[B3LYP-D4/C-PCM with no outer waters] [Cu(C2H8N2)(H2O)]+ in water, distorted trigonal planar, singlet, ligand bound by 2 amine N; ligand, in any protonation state: ethylenediamine: shortest bond length from Cu to the ligand's amine N = 2.081 Å, longest bond length from Cu to the ligand's amine N = 2.100 Å, d(Cu–OH2) = 2.002 angstrom
[r²SCAN] elemental silicon (Fd-3m, cubic), ordered substitutional alloy with Bi occupying 1/16 of the Si sites, F-43m Si15Bi cell, zero net charge, [111] tensile loading, transverse and shear stresses relaxed: separation of the neighboring silicon atoms pulled apart most under tensile loading to 0% strain = 2.382 angstrom, separation of the neighboring silicon atoms pulled apart most under tensile loading to 1% strain = 2.396 angstrom, separation of the neighboring silicon atoms pulled apart most under tensile loading to 2.5% strain = 2.419 angstrom, separation of the neighboring silicon atoms pulled apart most under tensile loading to 5% strain = 2.466 angstrom, separation of the neighboring silicon atoms pulled apart most under tensile loading to 7.5% strain = 2.525 angstrom, separation of the neighboring silicon atoms pulled apart most under tensile loading to 10% strain = 2.593 angstrom
[ωB97X-D3(BJ)] intermediate minimum on the potential energy surface for the gas-phase ligand exchange ScCl3 + AlH(CH3)2 → ScHCl2 + Al(CH3)2Cl, spin multiplicity 1, containing both the breaking and the forming bonds: r_Al–Cl (bond formed during the reaction) = 2.35 angstrom, Mayer bond order (MBO) of the Al–Cl bond created during the reaction = 0.52
[r2SCAN with semicore states] a-Ga2O3, O atom (bonded to 3 Ga at 1.87 to 1.92 Å), pristine, quenched model 4 (remark: such values missed their lab check; a learned potential made the glass): ¹⁷O NMR quadrupolar coupling parameter C_Q = 5.19 MHz
[a mean-field microkinetic model on optB88-vdW//rev-vdW-DF2 (worse than guessing on published processes)] TiF4/purge/SiHCl3/purge/H2/purge thermal ALD cycle for TiSi2 on C54-TiSi2(111) (Si-terminated), doses: 10 Pa for 2 s then 100 Pa for 10 s then 100 Pa for 10 s, with 5 s purges (remark: this model missed its lab check; some by-products' volatility is assumed; saturation is unsure, as dense layers rebuild the surface; etching; that may be false, as this functional puts deposition too far uphill): net number of Si atoms deposited per unit area per cycle at 200 °C = -1.8 atoms/nm², net number of Ti atoms deposited per unit area per cycle at 200 °C = -0.91 atoms/nm²
[r2SCAN+rVV10] hydroxylated MgO(111), with 13.1 bridging OH per nm², band of the O-H stretch of OH bonded to three Mg (12 modes per cell), A_cell = 0.9 nm² (remark: not checked against measurements): absolute IR intensity A per cell (E-field perpendicular to the surface) = 27 km/mol
[ωB97X-D3(BJ)] vapor-phase conversion of In(CH3)3 and CH3 into In(CH2)(CH3)2 and CH4 by an abstraction mechanism: entropy change from separated reactants to the transition state on the doublet potential energy surface at 298 K and 1 bar = -131.1 J/(mol K), ZPE contribution to ΔH‡ relative to the separated reactants on the doublet surface = -1.2 kJ/mol
[r2SCAN+rVV10] Ge-substituted anatase TiO2 (5 Ge on Ti sites per 8 formula units), one SQS realization, zero-stress geometry, s.g. P2 (remark: not checked against measurements): effective coordination number of Ge = 6, maximum Ge displacement from the ideal position = 0.04 angstrom, maximum O displacement from the ideal position = 0.06 angstrom